DFT results

| Compound | Space group | Functional | Remark | Bulk ballistic conductance per area at 300 K (along [11-20]) [×10¹⁵ S/m²] |
|---|---|---|---|---|
| Ta$_2$N | P$\bar{3}$m1 | RPBE on rescaled r2SCAN geometries | not checked against measurements | 0.679 |